{"formula": "GdCo2", "sg": "Fd-3m", "measured": "saturation magnetisation = 0.503 T (MgCu2 type, 298 K)", "xc": "DFT-r2SCAN", "maximum local moment m_max [μB]": 7.41, "saturation magnetisation μ_0M_s [T]": 1.27, "abs((N_↑ − N_↓)/(N_↑ + N_↓)) at EF [%]": 77, "FM stabilisation energy against the most favourable competing order [meV per magnetic atom]": -119}
{"formula": "Lu11Y12HfO26(O2)11", "sg": "No. 1", "xc": "DFT-r2SCAN", "remark": "the magnetic order is undecided", "maximum local moment m_max [μB]": 0.44, "saturation magnetisation μ_0M_s [T]": 0.01, "FM stabilisation energy against the most favourable competing order [meV per magnetic atom]": 0.0}
{"formula": "LuY7Ni4F32", "sg": "No. 8", "xc": "r2SCAN+U", "remark": "the magnetic order is undecided", "maximum local moment m_max [μB]": 1.74, "saturation magnetisation μ_0M_s [T]": 0.00, "FM stabilisation energy against the most favourable competing order [meV per magnetic atom]": 0.0}
{"formula": "Y3Si2", "sg": "P4/mbm", "xc": "DFT-r2SCAN", "maximum local moment m_max [μB]": 0.12, "saturation magnetisation μ_0M_s [T]": 0.07, "abs((N_↑ − N_↓)/(N_↑ + N_↓)) at EF [%]": 16, "FM stabilisation energy against the most favourable competing order [meV per magnetic atom]": 6}
{"formula": "FeTaTe3", "sg": "No. 11", "xc": "r2SCAN+rVV10", "maximum local moment m_max [μB]": 2.78, "saturation magnetisation μ_0M_s [T]": 0.00, "FM stabilisation energy against the most favourable competing order [meV per magnetic atom]": -92}
{"formula": "GdPtSn", "sg": "No. 189", "xc": "DFT-r2SCAN", "remark": "the magnetic order is undecided", "maximum local moment m_max [μB]": 7.07, "saturation magnetisation μ_0M_s [T]": 1.27, "abs((N_↑ − N_↓)/(N_↑ + N_↓)) at EF [%]": 6, "FM stabilisation energy against the most favourable competing order [meV per magnetic atom]": 0.0}
{"formula": "Mn5Zn2Si", "sg": "No. 139", "xc": "DFT-r2SCAN", "remark": "the magnetic order is undecided", "maximum local moment m_max [μB]": 3.51, "saturation magnetisation μ_0M_s [T]": 0.85, "abs((N_↑ − N_↓)/(N_↑ + N_↓)) at EF [%]": 31, "FM stabilisation energy against the most favourable competing order [meV per magnetic atom]": -60}
{"formula": "GdCuGa2", "sg": "No. 63", "xc": "BEEF-vdW", "maximum local moment m_max [μB]": 6.99, "saturation magnetisation μ_0M_s [T]": 1.11, "abs((N_↑ − N_↓)/(N_↑ + N_↓)) at EF [%]": 8, "FM stabilisation energy against the most favourable competing order [meV per magnetic atom]": 9}
{"formula": "Ta4MoS10", "sg": "No. 8", "xc": "r2SCAN+rVV10", "remark": "the magnetic order is undecided", "maximum local moment m_max [μB]": 0.33, "saturation magnetisation μ_0M_s [T]": 0.08, "abs((N_↑ − N_↓)/(N_↑ + N_↓)) at EF [%]": 39, "FM stabilisation energy against the most favourable competing order [meV per magnetic atom]": 0.0}
{"formula": "La8Sc7CrO24", "sg": "No. 2", "xc": "DFT-HSE06", "remark": "the magnetic order is undecided", "maximum local moment m_max [μB]": 2.47, "saturation magnetisation μ_0M_s [T]": 0.07, "FM stabilisation energy against the most favourable competing order [meV per magnetic atom]": -1}
{"formula": "Ba7Cu24ZnO32", "sg": "Fmm2", "xc": "DFT-PBEsol", "remark": "the magnetic order is undecided", "maximum local moment m_max [μB]": 0.27, "saturation magnetisation μ_0M_s [T]": 0.00, "abs((N_↑ − N_↓)/(N_↑ + N_↓)) at EF [%]": 0.00}
{"formula": "EuH", "sg": "No. 225", "xc": "DFT-r2SCAN", "maximum local moment m_max [μB]": 6.85, "saturation magnetisation μ_0M_s [T]": 2.58, "abs((N_↑ − N_↓)/(N_↑ + N_↓)) at EF [%]": 58, "FM stabilisation energy against the most favourable competing order [meV per magnetic atom]": 44}
{"formula": "Cr4Ni15Ga", "sg": "No. 123", "xc": "DFT-r2SCAN", "maximum local moment m_max [μB]": 2.58, "saturation magnetisation μ_0M_s [T]": 0.42, "abs((N_↑ − N_↓)/(N_↑ + N_↓)) at EF [%]": 89, "FM stabilisation energy against the most favourable competing order [meV per magnetic atom]": 9}
{"formula": "Co5Al3", "sg": "Cmmm", "xc": "DFT-r2SCAN", "maximum local moment m_max [μB]": 2.22, "saturation magnetisation μ_0M_s [T]": 0.76, "abs((N_↑ − N_↓)/(N_↑ + N_↓)) at EF [%]": 83, "FM stabilisation energy against the most favourable competing order [meV per magnetic atom]": 58}
{"formula": "Sr2Cu3O5", "sg": "No. 65", "xc": "r2SCAN+U", "maximum local moment m_max [μB]": 0.58, "saturation magnetisation μ_0M_s [T]": 0.00, "FM stabilisation energy against the most favourable competing order [meV per magnetic atom]": -148}
{"formula": "RuVTe3", "sg": "No. 11", "xc": "r2SCAN+rVV10", "maximum local moment m_max [μB]": 1.33, "saturation magnetisation μ_0M_s [T]": 0.00, "abs((N_↑ − N_↓)/(N_↑ + N_↓)) at EF [%]": 0.00, "FM stabilisation energy against the most favourable competing order [meV per magnetic atom]": -7}
{"formula": "Fe4Ni", "sg": "No. 69", "measured": "Fe0.8Ni0.2 (alloy): saturation moment per atom = 2.22 μB", "xc": "r2SCAN+rVV10", "maximum local moment m_max [μB]": 2.83, "saturation magnetisation μ_0M_s [T]": 2.33, "abs((N_↑ − N_↓)/(N_↑ + N_↓)) at EF [%]": 66, "FM stabilisation energy against the most favourable competing order [meV per magnetic atom]": 36}
{"formula": "CaVSi2O6", "sg": "No. 15", "xc": "r2SCAN+U", "maximum local moment m_max [μB]": 2.23, "saturation magnetisation μ_0M_s [T]": 0.00, "FM stabilisation energy against the most favourable competing order [meV per magnetic atom]": -71}
{"formula": "Ba4CaMnSi8B4O28", "sg": "No. 42", "xc": "PBE0", "remark": "the magnetic order is undecided", "maximum local moment m_max [μB]": 4.32, "saturation magnetisation μ_0M_s [T]": 0.10}
{"formula": "MgZnFe2Ti2(PO4)6", "sg": "No. 146", "xc": "r2SCAN+U", "maximum local moment m_max [μB]": 4.00, "saturation magnetisation μ_0M_s [T]": 0.00, "FM stabilisation energy against the most favourable competing order [meV per magnetic atom]": -17}
{"formula": "BaIr2O6", "sg": "No. 162", "xc": "DFT-HSE06", "maximum local moment m_max [μB]": 0.72, "saturation magnetisation μ_0M_s [T]": 0.00}
{"formula": "FeCo7", "sg": "No. 229", "xc": "DFT-PBEsol", "remark": "the magnetic order is undecided", "maximum local moment m_max [μB]": 2.62, "saturation magnetisation μ_0M_s [T]": 2.00, "abs((N_↑ − N_↓)/(N_↑ + N_↓)) at EF [%]": 79}
{"formula": "Nb4O5", "sg": "No. 137", "xc": "DFT-r2SCAN", "maximum local moment m_max [μB]": 0.17, "saturation magnetisation μ_0M_s [T]": 0.00, "FM stabilisation energy against the most favourable competing order [meV per magnetic atom]": -13}
{"formula": "Y5Al3", "sg": "No. 193", "xc": "DFT-r2SCAN", "remark": "the magnetic order is undecided", "maximum local moment m_max [μB]": 0.11, "saturation magnetisation μ_0M_s [T]": 0.02, "abs((N_↑ − N_↓)/(N_↑ + N_↓)) at EF [%]": 11, "FM stabilisation energy against the most favourable competing order [meV per magnetic atom]": 4}